DFT results

| compound | symmetry | system | method | remark | ΔE relative to the R3̄ ordered structure (25% unlike pairs) [meV per atom] |
|---|---|---|---|---|---|
| rhombohedral magnesium metagermanate | R3 | R3 order with 62% unlike pairs | HSE | - | 119.3 |
| rhombohedral cadmium metastannate | R3̄ | R-3 order with 62% unlike pairs | HISS | doubtful: it includes the strain energy of another functional's geometry | 157.4 |